Simulation summary

HSE06 run on c-Si, complex of As at a substitutional site and Pt at a substitutional site, in its lowest form at each charge (remark: the spin is unsure; it may have changed its form) finished: change in defect formation energy at -1% strain under uniaxial stress along [110] for charge state -1, most favorable orientation, Fermi level at the VBM = -200 meV